* a-InGaZnO$_{4}$ (cooling rate 270 K/ps), Zn atom (neighbours O at 1.93, 2.01 and 2.02 Å; H at 1.65 Å; nearest metal Zn at 2.98 Å; 1.65 Å from the defect) at an O vacancy with one H 4.0 Å away (charge +1; as H on metal; the missing O was bonded to 1 In and 2 Zn; the metals nearest to the vacant site are Zn at 1.8 Å, In at 2.2 Å, Zn at 2.3 Å, In at 2.8 Å and Ga at 3.1 Å): HSE06 ΔSCF on r2SCAN geometries (remark: not checked against measurements; a learned potential made the glass; includes a lasting rearrangement of the glass; without the cell's charged background, about 0.2 eV higher per unit of positive charge) core-level Zn 2p binding-energy shift (relative to its element's mean in the defect-free film) 0.27 eV
* a-In-Zn-O (cation ratio In:Zn = 1:5), Zn atom (neighbours O at 1.84, 1.86 and 1.93 Å; nearest metal Zn at 2.73 Å; 2.46 Å from the defect) at an O vacancy (charge +2; the missing O was bonded to 1 In and 3 Zn; nearest metals Zn at 2.0 Å, Zn at 2.2 Å, Zn at 2.5 Å, In at 2.6 Å and In at 3.3 Å): HSE06 ΔSCF on r2SCAN geometries (remark: not checked against measurements; a learned potential made the glass; without the cell's charged background, about 0.2 eV higher per unit of positive charge) core-level Zn 2p binding-energy shift (relative to its element's mean in the defect-free film) 1.03 eV
* cubic ZnS, Al replacing Zn (AlZn), charge +1, atom: Zn with 4 S at 2.32 to 2.40 Å, 3.8 Å from the defect: r2SCAN ΔSCF (remark: such values missed their lab check, which had only other elements) core-level Zn 2p binding-energy shift (relative to the perfect crystal) 0.46 eV, initial-state part of the Zn 2p shift (relative to the perfect crystal) 0.45 eV, final-state (screening) part of the Zn 2p shift (relative to the perfect crystal) 0.01 eV